DFT results

When La2PdIn3 [Pmm2] is calculated with r²SCAN, the formation energy is -0.74 eV per atom.